DFT results

When K3NaH4 (space group Pm-3m) is calculated with PBEsol (remark: doubtful: the cell and its end members may not have kept one structure), the ΔH_mix relative to KH (Fm-3m) and NaH (Fm-3m) is 32.93 meV/atom.